First-principles data

* KNa₂Au₃AsP (R3m, no. 160): PBEsol density 7.041 g/cm³, mean distance to the nearest neighbour 2.696 Å, lattice constant a 5.776 Å, lattice constant c 19.15 Å, mean distance from As to its 3 nearest neighbours 2.530 Å, mean distance from P to its 3 nearest neighbours 2.398 Å
* Sr2Pb4O4Br3Cl (P1): r²SCAN+rVV10 density 6.363 g/cm³, mean distance to the nearest neighbour 2.496 Å, lattice constant a 7.013 Å, lattice constant b 7.070 Å, lattice constant c 7.898 Å, mean distance from Cl to its 2 nearest neighbours 2.873 Å
* RbICl (Cmcm): HSE06 density 2.841 g/cm³, mean distance to the nearest neighbour 3.020 Å, lattice constant a 7.055 Å, lattice constant b 23.68 Å, lattice constant c 6.935 Å, mean distance from Cl to its nearest neighbour 2.586 Å
* Sr₂PbC₃O₉ (C2, no. 5): r²SCAN density 4.386 g/cm³, mean distance to the nearest neighbour 1.532 Å, lattice constant a 12.78 Å, lattice constant b 5.233 Å, lattice constant c 6.625 Å, β of the conventional cell 106.0 °
* Ti2Te5Se (Pm): r²SCAN+D3(BJ) density 6.498 g/cm³, mean distance to the nearest neighbour 2.731 Å, lattice constant a 5.745 Å, lattice constant b 3.709 Å, lattice constant c 9.902 Å, β of the conventional cell 100.2 °
* Mg₂ZnSnSe₄ (I4̄2m, no. 121): PBEsol density 4.145 g/cm³, mean distance to the nearest neighbour 2.537 Å, lattice constant a 6.187 Å, lattice constant c 11.48 Å, mean distance from Zn to its 4 nearest neighbours 2.448 Å, mean distance from Mg to its 4 nearest neighbours 2.588 Å
* TiNb3Co8Al4 (Pm-3m): PBEsol density 7.476 g/cm³, mean distance to the nearest neighbour 2.531 Å, lattice constant a 5.860 Å, mean distance from Ti to its 8 nearest neighbours 2.524 Å, mean distance from Nb to its 8 nearest neighbours 2.542 Å
* FeRuRh8Ni2 (Cm): r²SCAN density 11.45 g/cm³, mean distance to the nearest neighbour 2.617 Å, lattice constant a 5.361 Å, lattice constant b 8.544 Å, lattice constant c 7.077 Å, β of the conventional cell 100.9 °
* BST50 (Fm3̄m, no. 225): PBEsol density 5.675 g/cm³, mean distance to the nearest neighbour 2.131 Å, lattice constant a 7.871 Å, mean distance from Sr to its 12 nearest neighbours 2.783 Å, mean distance from Ba to its 12 nearest neighbours 2.783 Å
* Sc₃InTi₂Zn₂N₂ (Fmmm, no. 69): r²SCAN density 5.203 g/cm³, mean distance to the nearest neighbour 2.303 Å, lattice constant a 8.174 Å, lattice constant b 8.701 Å, lattice constant c 9.050 Å, mean distance from Sc to its 2 nearest neighbours 2.170 Å
* Co₈Ni₂Pt (C2/m, no. 12): r²SCAN density 10.56 g/cm³, mean distance to the nearest neighbour 2.441 Å, lattice constant a 7.917 Å, lattice constant b 3.589 Å, lattice constant c 8.997 Å, β of the conventional cell 105.3 °
* TaTi3Co12 (Immm): PBEsol density 9.368 g/cm³, mean distance to the nearest neighbour 2.501 Å, lattice constant a 5.036 Å, lattice constant b 7.212 Å, lattice constant c 10.07 Å, mean distance from Ti to its 12 nearest neighbours 2.523 Å
* TaNbCr₄ (I4̄m2, no. 119): r²SCAN density 9.781 g/cm³, mean distance to the nearest neighbour 2.575 Å, mean distance from Ta to its 16 nearest neighbours 2.889 Å, mean distance from Nb to its 16 nearest neighbours 2.889 Å
* AgPtCuAl₅ (Cmcm, no. 63): r²SCAN density 6.939 g/cm³, mean distance to the nearest neighbour 2.696 Å, lattice constant a 5.602 Å, lattice constant b 15.24 Å, lattice constant c 5.622 Å, mean distance from Ag to its 12 nearest neighbours 2.766 Å
* TiGeO4 (I41/a): HSE06 density 5.445 g/cm³, mean distance to the nearest neighbour 1.802 Å, lattice constant a 4.675 Å, lattice constant c 10.30 Å, mean distance from Ti to its 8 nearest neighbours 2.101 Å
* Cs₂ZnCl₃F₂ (Amm2, no. 38): r²SCAN density 3.620 g/cm³, mean distance to the nearest neighbour 2.397 Å, lattice constant a 4.294 Å, lattice constant b 9.438 Å, lattice constant c 10.76 Å, mean distance from F to its nearest neighbour 2.041 Å